| compound | symmetry | system | theory | remark | result |
|---|---|---|---|---|---|
| bare α-quartz SiO2(0001), closed by siloxane bridges | - | gain peak (mostly the N-C stretch of CH2 bonded to C and N) in the infrared difference spectrum (after less before, reacting groups only, field normal to the surface, 20 cm-1 line width) of the step Hf(NEtMe)4 → Hf(NEtMe)3* + NEtMe*, supercell cross-section 1.4 nm² | r2SCAN+rVV10 | such values missed their lab check in r2SCAN+rVV10; the product may have lower forms | vibrational frequency in the harmonic approximation 1185 1/cm |
| AlMe2Cl adsorbed on bare Ge(100), with buckled dimers (p(2×2)) | - | not dissociated, surface concentration 0.78E14 cm-2 | ωB97M-V//r2SCAN+rVV10 | the same calculation in r2SCAN+rVV10 missed its lab check; counts from the monomer, though the vapour can be largely dimers; at best metastable, as a reacted form is lower in r2SCAN+rVV10 | energy of adsorption, negative when adsorption is favorable -1.57 eV |
| Al3Nb | I4/mmm | interstitial O, D022 structure | RPBE + defect scattering theory | not checked against measurements; only the initial slope, as a whole at.% may add far less | direction-averaged residual resistivity per atomic percent in the dilute limit 20.5 μΩ cm per at.% |
| niobium at the Σ13 (510)[001] symmetric tilt boundary of body-centered cubic Mo | - | lowest-energy site, one solute atom per 0.76 nm² | r²SCAN | - | smallest Nb-Mo spacing around the Nb solute 2.93 Å; Bader charge of the niobium solute 0.78 e; Voronoi volume VV of solute Nb 19.4 Å3 |
| zinc-blende GaP | F-43m | F on P's site, with the pure elements as reservoirs | r2SCAN with HSE06 band edges | not checked against measurements | defect formation energy with EF halfway between the VBM and CBM -0.64 eV; thermodynamically stable charge state at EF = E_VBM + Eg/2 0.00 e |
| Mo(PF3)/Mo3Si(110) (Si-terminated) | - | - | rev-vdW-DF2 | - | shortest Mo_ads–Mo_surf distance 2.37 Å; minimum adsorbate–surface Mo–Si distance 2.60 Å; internal Mo-P bond length of the adsorbate 2.39 Å; maximum F–P bond distance in the adsorbate 1.59 Å |
| the gas-phase ion-pair formation e⁻ + WS2 → WS⁺ + S⁻ + e⁻ | - | - | CCSD(T)//ωB97X-D3(BJ) | not checked against measurements; a ground state's spin is unsure | thermochemical threshold Eth(0 K) 10.57 eV |
| amorphous InGaZnO4 quenched at 270 K/ps | - | Ga atom (bonded to 4 O; 3.32 Å from the defect) at an O vacancy (charge +2; the missing O was bonded to 1 In, 1 Ga and 2 Zn; nearest metals Ga at 2.2 Å, In at 2.4 Å, Zn at 2.7 Å, Zn at 2.9 Å and Ga at 3.3 Å) | HSE06 on r2SCAN geometries | such values missed their lab check; a learned potential made the glass | ⁷¹Ga NMR quadrupolar coupling parameter C_Q 11.2 MHz |